DFT results

r²SCAN run on vacant Ga site near the interface of an amorphous Al2O3 overlayer on amorphous InGa3Zn2O8, 2.2 Å into the amorphous InGa3Zn2O8 from interface 1 (remark: one site in one model; shallow levels aren't counted; the defect moves or rebonds away from this site; includes a wider rearrangement of the stack) finished: equilibrium charge state for EF = E_VBM of a-InGa3Zn2O8 = 1 e, most stable charge state when EF lies at the CBM of a-InGa3Zn2O8 = -3 e
TASK run on an O vacancy near the interface of amorphous HfO2 on amorphous InGa3Zn2O8, 0.9 Å into the amorphous HfO2 from interface 2, at a site bonded to 2 Hf + 1 Zn (remark: one site in one model; shallow levels aren't counted; a lower structure may be missing) finished: equilibrium charge state for EF = E_VBM of a-InGa3Zn2O8 = 2 e, most stable charge state when EF lies at the CBM of a-InGa3Zn2O8 = 0.00 e